Formula	Case	Functional	Shortest F-Al distance from the solute [Å]	Shortest F-Ir distance from the solute [Å]	Bader partial charge of the F impurity atom [e]	F solute Voronoi volume [Å³]
interstitial F at the Σ3 (112)[1-10] symmetric tilt grain boundary in IrAl with the CsCl structure	solute at its minimum-energy site, area per solute 0.88 nm²	DFT-r2SCAN	1.74	2.39	-1.05	10.4